DFT results

DFT (r2SCAN) run on Tl2Zn3S4 [Ibam] finished: formation energy from the elements = -0.73 eV atom⁻¹
r2SCAN+rVV10 run on NaAlSi5 (sodium aluminum silicide) [Cmc2_1] finished: density ρ = 2.25 g/cm³, E_compound − E_competing phases = 60 meV/atom, E_coh per atom = 4.14 eV atom⁻¹
DFT (r2SCAN) run on Li5CaLaTe2 (lithium calcium lanthanum telluride) [P4/nmm] (remark: the magnetic order is undecided) finished: total magnetic moment per atom = 0.03 μ_B/atom
r2SCAN+rVV10 run on Ba2Sr2Bi3SnO12 [R-3] finished: density ρ = 7.48 g/cm³, E_coh per atom = 4.84 eV atom⁻¹, N(EF) = 0.161 per eV per atom
r2SCAN+rVV10 run on Ag3TaS4 (silver tantalum sulfide) [I-42m] finished: density ρ = 5.68 g/cm³, E_compound − E_competing phases = 22 meV/atom, E_coh per atom = 4.27 eV atom⁻¹
r2SCAN+U run on WMoO6 (tungsten molybdenum oxide) [Pc] finished: density ρ = 5.86 g/cm³, E_compound − E_competing phases = 3 meV/atom
r2SCAN+rVV10 run on KAuH3 [P4/mbm] finished: modulus of elasticity in shear = 15 GPa, modulus of elasticity = 36 GPa
r2SCAN+rVV10 run on B6LiSi [Imma] finished: formation energy from the elements = -0.14 eV atom⁻¹
r2SCANh run on orthorhombic perovskite lead zirconium oxide [Pbam] finished: static dielectric constant ε0 = 99.5; vs experiment: static permittivity = 110 (ceramic, 293 K, at 1 MHz)
DFT (PBEsol) run on YScSe3 [Pnma] finished: total magnetic moment per atom = 0.00 μ_B/atom
r2SCAN+rVV10 run on TiWO4 (titanium tungsten oxide) [P2_1/c], (0 1 1) facet finished: E_vac − EF = 5.09 eV
AMSET without the carriers' screening of phonons (r2SCAN's bands fitted to HSE06's, with spin-orbit coupling) run on MoSe3TeW [Pmn2_1], temperature: 600, bands: hse06, carriers: electrons, doping: 19 finished: electron mobility at 600 K (AMSET) = 236 cm2/V·s, AMSET electron mobility along the second-best axis at 600 K = 248 cm2/V·s, fraction of electron scattering due to polar phonons in the pure crystal at 600 K = 77 %, 1/τ_POP (electrons, pure crystal, 600 K) = 8.5 per ps, AMSET carrier mobility at an n-type doping level of 10¹⁹ cm⁻³ and T = 600 K = 100 cm2/V·s, electrical conductivity σ calculated with AMSET for 10¹⁹ cm⁻³ electron doping at 600 K = 160 S/cm
DFT (r2SCAN) run on ThOs2P2 (thorium osmium phosphide) [Pnma] finished: bulk modulus B0 = 220 GPa
r2SCAN+U run on NiPdO3 (nickel palladium oxide) [C2/m] finished: calculated lowest direct bandgap = 1.09 eV
DFT-LDA run on Na2Pd3B (sodium palladium boride) [P6/mmm] finished: total magnetic moment per atom = 0.00 μ_B/atom
DFT (PBEsol) run on Ti-Ru-Rh compound Ti2RuRh [Fm-3m], (2 1 1) facet finished: E_vac − EF = 3.94 eV
DFT (r2SCAN) run on MgCo2O4 [P2/m] finished: volume = 9.2 Å³/atom
r2SCAN with the coupling to phonons run on Nb-Ga-Al compound NbGaAl4 [P6_322], spin-orbit: if heavy finished: Sommerfeld constant from r2SCAN with any spin-orbit coupling correction included = 30.36 mJ/(mol K²)
BSE on r2SCAN run on (NF3)2·HF [C2] finished: N K-edge XLD = 22.18 Mb, BSE core-exciton binding energy of the first N K-edge peak = 9.0 eV
DFT (r2SCAN) run on Ni4Be5Si2 [P-3m1] finished: minimum over directions of the r2SCAN phonon-limited resistivity ρ at 300 K = 7.58 uOhm cm, ρ_max/ρ_min over crystal directions in r2SCAN = 1.64, phonon-limited resistivity at 77 K from the Ziman formula (r2SCAN) = 0.76 uOhm cm, temperature coefficient of the phonon-limited resistivity at 300 K in r2SCAN = 0.436 % per K, r2SCAN Drude scattering time τ at 300 K = 18.8 fs, unscreened plasma frequency ωp from the r²SCAN functional = 5.47 eV
DFT (r2SCAN) run on Li4Al4Ti2Nb4WO25 [P1] finished: calculated bandgap energy = 1.64 eV
DFT (r2SCAN) run on Rb5Ge2H4 [P-1] finished: density ρ = 2.09 g/cm³, E_compound − E_competing phases = 134 meV/atom, E_coh per atom = 2.01 eV atom⁻¹, N(EF) = 0.28 per eV per atom
DFT (r2SCAN) run on Rb2CdGe (rubidium cadmium germanide) [Cmcm], (1 0 0) facet finished: γ_surf = 0.24 J m-2
DFT (r2SCAN) run on Ca2LuNO2 [I4/mmm], temperature: 300, grain: 20 finished: c-axis lattice thermal conductivity at 300 K from the Boltzmann transport equation with r2SCAN = 8.19 W/mK
DFT (r2SCAN) run on scandium orthoborate (ScBO3) [C2/c], (3 1 -1) facet finished: γ_surf = 0.91 J m-2
DFT (r2SCAN) run on O4SbSc [P2/c] finished: calculated bandgap energy = 3.66 eV
DFT (r2SCAN) run on ThSn6Ru4Te6 (thorium tin ruthenium telluride) [R-3], spin polarisation off finished: volume = 24.5 Å³/atom
r2SCAN+DMFT at 600 K with a fixed double counting, paramagnetic, with an assumed rate for phonons run on Fe-Co compound Fe5Co24 [I-43m] finished: DMFT-calculated specific electrical resistance at 600 K = 62 uOhm cm, thermopower S (DMFT, PM phase, 600 K) = 2 μV K⁻¹
Boltzmann equation in PET-MAD, on a structure that the potential relaxed and DFT didn't run on F2HfMgO2 [Cmmm], temperature: 300, grain: 20 finished: direction-averaged lattice thermal conductivity at 300 K from the phonon BTE with a machine-learning interatomic potential = 17.12 W/mK, lattice thermal conductivity (LTC) along the highest-LTC direction, MLFF-based BTE, 300 K = 24.52 W/mK, lowest directional lattice thermal conductivity at 300 K from the Boltzmann transport equation with a machine-learning interatomic potential = 11.06 W/mK, lattice thermal conductivity anisotropy ratio κ_max/κ_min at 300 K (BTE, machine-learned potential) = 2.22, MLIP-BTE average κ_lat at 300 K with no isotope scattering = 17.29 W/mK, mean frequency-normalised phonon linewidth at 300 K from MLIP-based Boltzmann transport = 1.50 %
r2SCAN+rVV10 run on ZrGeO4 [I41/a] finished: density ρ = 6.06 g/cm³, E_coh per atom = 6.45 eV atom⁻¹
phonons alone in r2SCAN, at 300 K run on MgHf5N6 (magnesium hafnium nitride) [C2/m] finished: electronic mean free path ℓ at T = 300 K calculated with r²SCAN = 5.5 nm
DFT (r2SCAN) run on Fe2CoRh [Pmma] finished: modulus of elasticity in shear = 96 GPa, modulus of elasticity = 249 GPa